Computed values

perovskite-phase KNbO3, (001) film at +3% biaxial strain, space group Amm2
functional: GGA-PBEsol
remark: not checked against measurements
lowest optical phonon frequency at q = 0 (20-atom cell, no non-analytic correction): 104 1/cm
highest zone-centre optical phonon frequency in the 20-atom cell without LO-TO splitting: 874 1/cm

pristine Ru(0001) after an uptake of 5.3 Cl atoms nm⁻², recoil ejection of Cl from the surface, kick along the outward normal to the Cl atom, which has 3 Cl-Ru bonds to the surface and is outermost, 0.76 nm² cell at 0 K, one trajectory after a recoil of 4.096 eV
functional: r2SCAN molecular dynamics
Cl kinetic energy perpendicular to the surface at 12.92 fs: 3.31 eV
Cl kinetic energy perpendicular to the surface at 24.19 fs: 2.43 eV
Cl kinetic energy perpendicular to the surface at 40.5 fs: 1.55 eV
Cl kinetic energy perpendicular to the surface at 57.36 fs: 1.03 eV
Cl kinetic energy perpendicular to the surface at 82.33 fs: 0.68 eV

the aqueous equilibrium [BF2(OH)(H2O)] ⇌ [BF2(OH)2]⁻ + H⁺
functional: ωB97M-V/SMD//B3LYP-D4 with 12 explicit outer waters
remark: this method missed its lab check; the method's mean absolute error on like measurements is 1.6 log units
pKa (25 °C): 2.4
standard Gibbs free energy change for the reaction at 25 °C: 13.9 kJ/mol

the gas-phase dissociative electron attachment e⁻ + GeMe3(O2CH) → GeMe3 + O2CH⁻
functional: ωB97M-V//ωB97X-D3(BJ)
remark: not checked against measurements
0 K thermochemical limit for the reaction: 1.12 eV